DFT results

According to r²SCAN, orthorhombic Ni₂CoMn₃P₃ (Amm2) (remark: doubtful: it includes the strain energy of another functional's geometry) has a formation energy of -0.6 eV per atom.

At the SevenNet-l3i5 (machine-learned potential) level, trigonal SrPbSb₄O₁₂ (P3̄1m) shows a formation energy of -1.7 eV per atom.

According to r²SCAN, Ge5STe4 (I4/mmm) (remark: doubtful: it includes the strain energy of another functional's geometry) has a formation energy of 0.0 eV per atom.

According to r2SCAN+rVV10, 1T-HfSe2 (P-3m1) has a formation energy of -1.6 eV per atom.

According to GGA-PBEsol, orthorhombic InGa₃As₃Bi (Amm2) has a formation energy of -0.2 eV per atom.

According to GGA-PBE, orthorhombic NiPt₂Co (Cmmm) has a formation energy of -0.1 eV per atom.

According to GGA-PBEsol, orthorhombic Mn₂CuAgAs₂ (Pmm2) has a formation energy of 0.0 eV per atom.

At the r²SCAN level, In2PSb (R3m) (remark: doubtful: it includes the strain energy of another functional's geometry) shows a formation energy of -0.2 eV per atom.

According to GGA-PBEsol, tetragonal TiZrBa₂O₆ (P4mm) (started as Cm) has a formation energy of -3.3 eV per atom.

At the GGA-PBE level, TaTiSi2 (R-3m) shows a formation energy of -0.3 eV per atom.

According to GGA-PBEsol, tetragonal ordered Zr₀.₅Hf₀.₅O₂ (I4̄m2) has a formation energy of -3.5 eV per atom.

According to rSCAN, trigonal NbSiC₂ (P3m1) (remark: doubtful: it includes the strain energy of another functional's geometry) has a formation energy of -0.1 eV per atom.

According to rev-vdW-DF2, orthorhombic ordered W₀.₂₅Mo₀.₇₅Se₂ (Imm2) has a formation energy of -0.7 eV per atom.

According to GGA-PBEsol, hexagonal InBC (P6₃/mmc) has a formation energy of 0.4 eV per atom.

At the GGA-PBE level, Ga4PAsSb2 (Pm) shows a formation energy of -0.2 eV per atom.

According to r²SCAN, rhombohedral Mn₃CrGe₄ (R3) (remark: doubtful: it includes the strain energy of another functional's geometry) has a formation energy of 0.0 eV per atom.

According to TPSS, SrRuO3 (C2/m) (remark: doubtful: it includes the strain energy of another functional's geometry) has a formation energy of -1.8 eV per atom.

According to GGA-PBEsol, monoclinic Sn₄InPdAu₂ (P2/m) has a formation energy of -0.2 eV per atom.

At the GGA-PBEsol level, orthorhombic Re₅Nb (Cmmm) (remark: doubtful: it includes the strain energy of another functional's geometry) shows a formation energy of 0.1 eV per atom.

At the GGA-PBEsol level, triclinic NbTaO₅ (P1) shows a formation energy of -2.8 eV per atom.

At the WC level, trigonal SbB₂N₃ (P3m1) (remark: doubtful: it includes the strain energy of another functional's geometry) shows a formation energy of 0.0 eV per atom.

At the PBEsol+D3 level, Cs2CdPbH6 (Fm-3m) shows a formation energy of 0.0 eV per atom.

According to SevenNet-0+D3(BJ) (machine-learned potential), triclinic Au₂AgLiI₈ (P1̄) has a formation energy of -0.6 eV per atom.

At the SevenNet-0 (machine-learned potential) level, cubic CrTiC₂ (Fd3̄m) shows a formation energy of -0.4 eV per atom.